When Ba<sub>2</sub>YBiO<sub>6</sub> [R-3] (for T = 300 K) is calculated with DFT-r2SCAN, the κ<sub>L</sub> is 1.4 W/mK, the κ<sub>L</sub> (isotopically pure) is 1.4 W/mK, the lattice thermal conductivity κ<sub>L</sub> for 100 nm grains is 1.4 W/mK, the lattice thermal diffusivity α<sub>L</sub> is 0.64 mm²/s and the heat-capacity-weighted mean anharmonic linewidth relative to frequency (%) is 4.3.

We ran DFT-r2SCAN on Mn<sub>2</sub>WSe<sub>4</sub> [P1] and found that its rms vibrational amplitude of manganese along a single axis at T = 298 K is 0.096 Å, its rms vibrational amplitude of tungsten along a single axis at T = 298 K is 0.082 Å and its rms vibrational amplitude of selenium along a single axis at T = 298 K is 0.097 Å.

We ran r²SCAN+rVV10 with HSE06 band edges on a Mn<sub>Bi</sub> center in AcBi<sub>3</sub>S<sub>6</sub> [P2<sub>1</sub>/m] (on the 2e position, fractional coordinates 0.34, 0.25, 0.9) (remark: further charges may be stable) and found that its (4+/3+) thermodynamic transition level above the valence band edge is 0.15 eV and its (4+/3+) thermodynamic transition level below the conduction band edge is 1.89 eV.

We ran r²SCAN+rVV10 with HSE06 band edges on monolayer Bi2Te3 on Cd(10-10) (remark: this method failed a lab check: a barrier's change between two contacts, against spectra) and found that its n-type Schottky barrier height is -0.868 eV and its p-type Schottky barrier height is 1.306 eV.